First-principles data

| Formula | Space group | Method | Formation energy per atom [eV per atom] |
|---|---|---|---|
| HfTiZn2 | P4mm, no. 99 | OFR2 | -0.15 |
| AgCu5 | R32, no. 155 | PET-OMAD-S (machine-learned potential) | 0.07 |